First-principles data

Within PBEsol ΔSCF on r²SCAN+rVV10 geometries, a Si atom (in Cl5Si2; bonded to 2 Cl and Si, and to O of the surface) of the adsorbed product of the step O-H* + Si2Cl6 → O-Si(SiCl3)Cl2* + HCl (SiCl3 = trichlorosilyl) on AlN(10-10) with coadsorbed OH and H, one on each first-layer Al and N atom, respectively (coverage 1.08 per nm²) (remark: not checked against measurements; the surface is metastable, as it has a lower form; the product may have lower forms) is found to have a chemical shift ΔEb of the silicon 2p3/2 binding energy relative to silicon bonded to 3 chlorine atoms and to silicon in Si2Cl6 vapour of -1.81 eV.

The point defect O_i in A-type La2O3 (net spin 0 μB at charge +2 and 1 μB at charge +1, in a metastable form at charge +1) was studied in DD-r²SCAN (remark: one charge is never the lowest (negative U)), where its (+/2+) charge transition level above the VBM equals 1.56 eV and its (+/2+) charge transition level below the CBM equals 4.48 eV.

Random substitution of ruthenium by zirconium in hexagonal Ru in P6_3/mmc, no. 194 (3.1 per 100 lattice sites) was studied in LDA on PBEsol geometries, where its density of states at the Fermi level equals 0.80 states/(eV atom).

The point defect As_O in monoclinic ZrO2 (on the O site with 4 Zr neighbours at a mean 2.21 Å, net spin 0 μB at charge +3 and 1 μB at charge +2, in a metastable form at charge +2) was studied in HISS (remark: it has rearranged away from the named sites; one charge is never the lowest (negative U)), where its mass-weighted atomic displacement between the relaxed +3 and +2 charge states equals 1.90 amu^½ Å and its largest single-atom relaxation between charge states +3 and +2 equals 0.14 Å.

a hexagonal wurtzite ZnO(0001) slab between the Ti-terminated (111) surfaces of two TiN electrodes shorted together (8 cation planes thick, rock-salt TiN strained to fit the film, single domain) was studied in PBEsol on r²SCAN+rVV10 geometries (remark: the same calculation in HSE06 missed its lab check; an interface reacted; sensitive to the k-mesh; carriers spilled into the film in r2SCAN+rVV10, so barriers and fields reflect a pinned band edge, not the interface), where its electron Schottky barrier height with polarization pointing away from the interface equals -1.27 eV, its electron barrier height for polarization directed toward the interface equals -0.84 eV, its hole Schottky barrier height with polarization pointing away from the interface equals 1.97 eV and its p-type Schottky barrier with polarisation pointing towards the interface equals 1.54 eV.

The reaction La-O + HBr → La-Br + H-O of one molecule with one La-O bond in amorphous LaAlO3 (at one 2.43 Å bond picked as typical, with the attacked La bonded to 8 O, and the leaving O to 4 La at angles of 103°, 105° and 110° to the bond) was studied in r²SCAN+rVV10 (remark: this method missed its lab check on reaction energies; a learned potential made the glass; other bonds change too; the search is unsure in glasses with a metal; the molecule falls apart with no barrier; the attacked bond doesn't fully break; includes a lasting rearrangement of the glass), where its reaction energy ΔE referenced to the isolated molecule and the bare glass, negative if favorable equals 0.40 eV.

A surface O atom (bonded to Si, and to Al of the adsorbate; 0.3 Å below the adsorbate-free surface's top heavy atom) beside the adsorbed product of the step O-AlMe2* + N2O → O-AlMe(OMe)* + N2 (earlier: AlMe3 monomer binds at O-H and loses Me as CH4) on low-cristobalite SiO2 (101) facet terminated by single silanols at 4.9/nm² (coverage 0.61 per nm²) was studied in PBEsol ΔSCF on r²SCAN+rVV10 geometries (remark: its lab check passed, but had no case like this; the product may have lower forms), where its O 1s core-level binding energy (CLBE, from the surface's pre-adsorption vacuum level, aligned to one measured peak) equals 536.81 eV and its O 1s binding energy shift relative to the substrate peak equals -1.13 eV.

Within r²SCAN with half a core hole, an O atom (neighbours Zn at 1.92 Å (which has 4 O), Zn at 1.98 Å (4 O), In at 2.18 Å (6 O), In at 2.20 Å (6 O)) in amorphous In-Zn mixed oxide with a molar In-to-Zn ratio of 1:5 (defect-free, quenched sample 1, 1 eV broadening, energy scale calibrated to ZnO's measured peak) (remark: not checked against measurements; a learned potential made the glass) is found to have a σ_peak (O K-edge absorption, 1st of 2 peaks) of 0.87 Mb and a peak absorption cross section at the oxygen K edge (2nd peak out of 2) of 1.07 Mb.